Compound, Space group, Method, Result
C8H8BrClO, "P21/c, no. 14", r²SCAN+rVV10, carbon 2p occupation number per atom 2.8; band center ε_2p − E_VBM of occupied C states -5.21 eV; hydrogen 1s occupation number per atom 0.7; band center ε_1s − E_VBM of occupied H states -6.02 eV; oxygen 2p occupation number per atom 4.3; band center ε_2p − E_VBM of occupied O states -4.88 eV
La5P4O, "I4, no. 79", r²SCAN+rVV10, plasma frequency 2.61 eV; Fermi velocity vF (rms) 5.36 ×10⁵ m/s; ρ0 × λ 39.8 ×10⁻¹⁶ Ω m²; smallest principal plasma frequency 2.38 eV; Drude plasma energy (maximum over directions) 3.01 eV; ρλ product along the best axis 31.0 ×10⁻¹⁶ Ω m²
Zr13Sc3, "Amm2, no. 38", DFT-r2SCAN, average volume per atom 23 Å3/atom
BaCoSn, P4/nmm, r²SCAN+rVV10, C11 92.8 GPa; C12 12.7 GPa; C13 17.9 GPa; C33 55.2 GPa; C44 11.8 GPa; C66 28.3 GPa
Er2SmK3O6, "C2/m, no. 12", DFT-r2SCAN, NN Er–O separation 2.28 angstrom; NN Sm–O separation 2.36 angstrom; NN K–O separation 2.74 angstrom
Sn2NiLa6, "P-62m, no. 189", DFT-r2SCAN, shear modulus of elasticity 18.9 GPa; elastic modulus (E) 49.5 GPa; transverse contraction ratio 0.31; density 6.66 g/cm³; B 43.0 GPa; Ranganathan–Ostoja-Starzewski anisotropy index 0.31
Ga2CuPtY, "P4/nmm, no. 129", DFT-r2SCAN, C_abs/V of a small sphere in water (400–700 nm) 26 μm²/μm³; C_abs/V of a small sphere in water (700–1350 nm) 4.9 μm²/μm³
ZrTiCr4, F-43m, DFT-r2SCAN, average Zr Bader charge 1.23 e; average Ti Bader charge 1.17 e; average Cr Bader charge -0.60 e
Yb3Si5, "P-62m, no. 189", DFT-r2SCAN, bulk modulus K 48 GPa
Ta3SbS8, "P63mc, no. 186", DFT-r2SCAN, E_f -0.9 eV atom⁻¹
C4H14N2O6P2Zn2, "P21/c, no. 14", r²SCAN+rVV10, mean N Bader volume 12.3 Å^3; mean H Bader volume 5.6 Å^3; mean Zn Bader volume 11.1 Å^3; mean C Bader volume 7.8 Å^3; mean P Bader volume 3.6 Å^3; mean O Bader volume 16.5 Å^3
AlIr2TaY, "I-4m2, no. 119", DFT-r2SCAN, Fermi-level density of states 1.03 per eV per atom